Simulation summary

Formula; Space group; System; Functional; Remark; First (lowest) phonon-scattering resonance frequency, from phase shifts, whether sharp or broad [THz]
diamond cubic Si; Fd-3m; O on Si's site, charge -1, 1 unpaired electron, O relaxed off the site, like an interstitial beside a vacancy; r²SCAN + T-matrix; "not checked against measurements; leaves out scattering by the defect's spin or reorientation"; 2.9